DFT results

1. AgIn₃P₂Te₂ (P4̄m2, tetragonal): r2SCAN+rVV10 net moment 0.00 μB per atom
2. Na₄UO₅ (I4/m, tetragonal): DFT-r2SCAN net moment 0.00 μB per atom
3. HfSn3O8 (Cmmm): DFT-r2SCAN net moment 0.00 μB per atom
4. CsLi₂Bi (Pmmn, orthorhombic): r2SCAN+rVV10 net moment 0.00 μB per atom
5. Si₇N₈ (Imm2, orthorhombic): DFT-r2SCAN net moment 0.00 μB per atom
6. LiZnGaSi₃S₃ (C2/m, monoclinic): r2SCAN+rVV10 net moment 0.00 μB per atom
7. MnReO₅ (C2/c, monoclinic): DFT-r2SCAN net moment 0.00 μB per atom
8. Ni4CdGa3Pb (P4/nmm): DFT-PBEsol net moment 0.00 μB per atom
9. OsTeSe (P2₁3, cubic): r2SCAN+rVV10 net moment 0.00 μB per atom
10. Ag₁₆Cd₈SnGe₈S₃₁ (P1, triclinic): r2SCANh net moment 0.00 μB per atom
11. wurtzite BeTe: HSE06+D3 net moment 0.00 μB per atom
12. La₂PtAuBi₂ (P3̄m1, trigonal): r2SCAN+D4 net moment 0.00 μB per atom
13. K₂Sc₉Te₁₂ (P3̄1m, trigonal): r2SCAN+rVV10 net moment 0.00 μB per atom
14. Zr₇TiNi₈BAs₇ (Pm, monoclinic): DFT-PBEsol net moment 0.00 μB per atom
15. CoGeTe (Pc, monoclinic): DFT-r2SCAN net moment 0.00 μB per atom
16. TiTaC (P2₁/m, monoclinic): DFT-r2SCAN net moment 0.00 μB per atom
17. Pb26TeSe27 (I4/mmm): DFT-r2SCAN net moment 0.00 μB per atom
18. Zr₁₂CdTlC₆Te₄ (Amm2, orthorhombic): DFT-r2SCAN net moment 0.00 μB per atom
19. KGd₃O₂NI₃ (C2/m, monoclinic): HSEsol net moment 0.00 μB per atom
20. Ir₃Pt₅P₃ (Pmmm, orthorhombic): DFT-r2SCAN net moment 0.00 μB per atom
21. Hf₂NbWC₄ (Pmmn, orthorhombic): DFT-r2SCAN net moment 0.00 μB per atom
22. Pt₂Au₃GeTe₁₂ (P2/m, monoclinic): r2SCAN+rVV10 net moment 0.00 μB per atom
23. Na₂TaNbTe₄ (P6̄m2, hexagonal): r2SCAN+rVV10 net moment 0.00 μB per atom
24. Ca₃La₃RuPd₅Sn₃ (Amm2, orthorhombic): DFT-r2SCAN net moment 0.00 μB per atom